Simulation summary

substitutional Li on the W site in amorphous W36Si14N50, mean over sites; r²SCAN (remark: a learned potential made the glass); Q_B(Li) 0.87 e; V_B(Li) 3.1 Å^3; magnetic moment on Li 0 μ_B; minimum interatomic distance to Li 1.97 Å
wurtzite AlN (space group No. 186), B_Al-Li_Al associate, charge -2, atom: Li with 4 N at 2.01 to 2.12 Å, part of the defect; r²SCAN; ground-state q_Bader(Li) 0.83 e
cubic ZnS (space group No. 216), substitutional Li on the Zn site at the (111) intrinsic stacking fault, charge -1; r²SCAN; Bader charge on Li at the site closest to the fault plane 0.88 e; nearest-neighbor distance of Li on the site nearest the fault plane 2.369 Å; Bader charge of Li far from the fault 0.88 e; shortest bond length of Li in the bulk-like region away from the fault 2.362 Å
Li atom dissolved interstitially in amorphous HfSiO4, charge +1, mean over cells; r²SCAN (remark: a learned potential made the glass); Bader charge on the lithium (Li) atom before migration 0.93 e; initial-state total magnetic moment for migration 0.0 μ_B; minimum Li–neighbour separation at the beginning of the migration path 1.97 Å; deformation energy of the glass, initial site of the hop 0.45 eV
an extra Li atom in amorphous Ru70Ta30, relaxed from the largest voids, mean over sites; r²SCAN (remark: a learned potential made the glass); net Bader charge on Li at the saddle point of the lowest-barrier jump 0.80 e; Bader volume of Li at the transition state of the easiest hop 2.6 Å^3; Li magmom at the transition state of the easiest hop 0 μ_B; d_NN(Li) at the saddle point of the lowest-barrier hop 2.26 Å